DFT results

α-quartz silicon(IV) oxide (P3_221), Al_Si-N_O complex, charge 0, spin 1, about C1 symmetry, nucleus: Si with 3 O at 1.59 Å and 1 N at 1.77 Å, 1.77 Å from the atom with the most spin
functional: DD-PBE0 on HSE06 geometries
remark: the isotropic part lacks core polarization
isotropic hyperfine constant a(²⁹Si): 29.6 MHz
axial spin-dipolar term b of the ²⁹Si A-tensor (A∥ = a_iso + 2b): -0.83 MHz

Ru at the Cu(111)/TiN(111) coincidence interface with Ti-terminated TiN, most stable site, one solute atom per 0.66 nm², matched at 4:3 surface cells, rotated by 30°, TiN strained by -2.4% and -2.4%
functional: DFT-r2SCAN
remark: an idealized interface, with no sites tried inside the TiN
solute-to-nearest-Ti distance for the Ru solute: 2.30 Å
solute-to-nearest-Cu distance for the Ru solute: 2.48 Å
Bader charge of the Ru solute: -0.71 e
Hirshfeld magnetic moment on the Ru solute atom: 0.00 μ_B
site volume of the Ru solute from Voronoi tessellation: 12.8 Å3